Computed values

Within GFN1-xTB (tight binding), CGe3Si in R3m (-2% strain applied along the [0001] axis) is found to have a volume per atom of 19.3 Å^3/atom.